Compound  Space group  Theory  Result
Ag$_{5}$AsS$_{5}$  C2/m, No. 12  r²SCAN  E$_{F}$-referenced center of mass of the occupied S 3p partial DOS -3.55 eV
MnAlF$_{5}$  Cmcm, No. 63  r²SCAN+U  3d orbital population per Mn atom (occupied states) 5.1; centroid of the occupied Mn 3d PDOS (E$_{VBM}$ = 0) -1.64 eV; 3p orbital population per Al atom (occupied states) 0.5; centroid of the occupied Al 3p PDOS (E$_{VBM}$ = 0) -5.74 eV; 2p orbital population per F atom (occupied states) 5.7; centroid of the occupied F 2p PDOS (E$_{VBM}$ = 0) -4.32 eV